Computed values

Calculations on chalcopyrite CdP2Si (uniaxially strained by +1.5% along [100]) with DFT (PBEsol) yield a V/N of 21.0 A^3/atom.